DD-PBE0 gives Cu substituting for Al in β-Al2TiO5 [Cmcm] (1 in 12) (remark: doubtful) a computed max. energy gap near E$_{F}$ of 3.188 eV.

HSE06 predicts that $\mathrm{Cl_{S}}$ (4-fold site) in Ba$_{2}$Cu$_{3}$VS$_{6}$ [C2/c] (1/12 substitution) has a computed max. energy gap near E$_{F}$ of 1.300 eV, a computed electronic gap between occupied and empty levels of 1.300 eV, a net μ$_{spin}$ per cell of 1 Bohr magnetons and a maximum site-projected spin moment of 1.037 Bohr magnetons.

LDA gives $\mathrm{Ga_{P}}^{0}$ (site 3 of 8) in Ga$_{3}$AlP$_{4}$ [P3m1] (cell size N$_{atoms}$ = 48) (remark: doubtful) a computed max. energy gap near E$_{F}$ of 0.404 eV.

LDA predicts that a neutral Tl-on-Rb antisite in Rb2NaTlF6 [Fm-3m] (40-atom cell) has a computed max. energy gap near E$_{F}$ of 3.466 eV and a computed electronic gap between occupied and empty levels of 3.466 eV.